With r2SCAN on r2SCAN+rVV10 geometries, we obtain for a C atom (bonded to 3 H and C; one of 4 alike) of intact adsorbed Hf(NEtMe)4 on (111)-oriented CoSi₂ with a bare surface ending in the atomic planes Si, Co, Si (coverage = 0.91/nm2) a ground-state QTAIM charge of C of 0.06 e and a peak-to-peak variation of the initial-state carbon 1s shift among like atoms of 0.16 eV. Calculations on the reaction N-Ta(NtBu)(NEt2)2* + NH3 → N-Ta(NtBu)(NH2)(NEt2)* + HNEt2 (co-reactant's ligand exchange; following N-H* + Ta(NtBu)(NEt2)3 → N-Ta(NtBu)(NEt2)2* + HNEt2; the grafted Ta is bonded to one NH of the surface) on β-Si₃N₄ (0001) surface with NH₂ and NH densities of 6.0 and 6.0 nm⁻², respectively (1.50 nm² supercell) with transition-state theory on ωB97M-V//r2SCAN+rVV10 (remark: r2SCAN+rVV10 missed its lab check on barriers) yield a log k (base 10, s⁻¹) referenced to the adsorbed state, T = 300 °C of 4.7 and a log k (base 10, s⁻¹) referenced to the adsorbed state, T = 400 °C of 6.0. Calculations on gadolinium substituting for aluminum at the 180-degree domain wall on (101̄0) in wurtzite AlN (IDB*-type inversion domain wall (zigzag), defect in the 0 charge state, areal defect density 1/93 Å⁻², flat-wall migration) with LDA on r2SCAN+rVV10 geometries (remark: not checked against measurements) yield a domain-wall step barrier through the defect, easier direction of 3.131 eV, an energy barrier for the domain wall to step through the defect in the harder direction of 3.242 eV, a ΔE_barrier for the DW to pass the defect, overall, easier direction of 3.217 eV, an overall barrier to wall passage through the defect, higher-barrier direction of 3.245 eV and an intrinsic domain-wall motion barrier (no defect) for the same wall area of 2.976 eV. Calculations on an O atom (bonded to 3 In; 3.89 Å from the defect) at interstitial H (charge -1; as H on metal; nearest metals In at 1.8 Å, In at 2.0 Å, In at 3.1 Å, In at 3.4 Å and In at 3.4 Å) in non-crystalline In₂O₃ with LAK on r2SCAN geometries (remark: such values missed their lab check; a learned potential made the glass; usually not the lowest form at this charge; includes a lasting rearrangement of the glass) yield a ¹⁷O quadrupolar coupling constant C_Q of 4.14 MHz. With HSE06 ΔSCF on r2SCAN+rVV10 geometries, we obtain for a C atom (bonded to H and 2 C; one of 5 alike) of intact adsorbed benzaldehyde on dried a-SiO₂ with strained, exposed Si atoms and 1.4 free OH groups per nm² (coverage = 0.69/nm2) (remark: not checked against measurements; one small patch, and a learned potential made the glass; the surface is metastable, as it has a lower form; at best metastable, as a reacted form is lower; less sure, as electrons probably drifted into a level that the hole pulls down) a core-level C 1s binding-energy shift (relative to C bonded to H and 2 C in gaseous benzaldehyde, 1.39 and 1.39 Å from its heavy neighbours) of 0.54 eV. Calculations on a two-atom system of uncharged Kr and La in free space (interaction energy as a fraction of the bare internuclear repulsion, lowest state identified) with scalar-relativistic r2SCAN (remark: not checked against measurements; r2SCAN's free La atom has a configuration that isn't the lowest in CCSD(T)) yield a screening function at r = 1.8 Å of 0.000960, a screening function at r = 2 Å of 0.000547, a screening function at r = 2.2 Å of 0.000309, a screening function at r = 2.4 Å of 0.000164, a screening function at r = 2.6 Å of 8.28e-05 and a screening function at r = 2.8 Å of 4.03e-05. With HSE06 ΔSCF on r2SCAN geometries, we obtain for the metal atom (of those within 4 Å) whose 1s level changes most at interstitial H (charge +1) in low-density a-InGaZnO₄ (ρ = 5.24 g/cm³) (remark: not checked against measurements; a learned potential made the glass; without the cell's charged background, about 0.2 eV higher per unit of positive charge; some sites include a lasting rearrangement of the glass) a mean In 3d core-level binding-energy shift over 6 In sites (relative to the In mean in the defect-free film) of 0.26 eV, an In 3d binding energy minus its mean value in the defect-free film (minimum over 6 In sites) of -0.11 eV, an In 3d core-level binding energy shift relative to the In average in the defect-free film (maximum over 6 sites where the atom is In) of 0.76 eV, a mean Zn 2p core-level binding-energy shift over 14 Zn sites (relative to the Zn mean in the defect-free film) of 0.39 eV, a Zn 2p binding energy minus its mean value in the defect-free film (minimum over 14 Zn sites) of -0.10 eV and a Zn 2p core-level binding energy shift relative to the Zn average in the defect-free film (maximum over 14 sites where the atom is Zn) of 1.08 eV. Calculations on gaseous Mo(CO)4(PMe3)⁻ (doublet, anion of: tetracarbonyl(trimethylphosphine)molybdenum) with ωB97X-D3(BJ) yield a Hirshfeld charge on Mo of 0.07 e, a Hirshfeld q_min(CO ligand) of -0.31 e, a most positive stockholder (Hirshfeld) charge on a single carbon monoxide ligand of -0.24 e, a Hirshfeld charge on the trimethylphosphine ligand of 0.05 e, a net Hirshfeld spin population at the Mo site of 0.36 and a minimum Hirshfeld spin population of an individual coordinated CO of -0.05.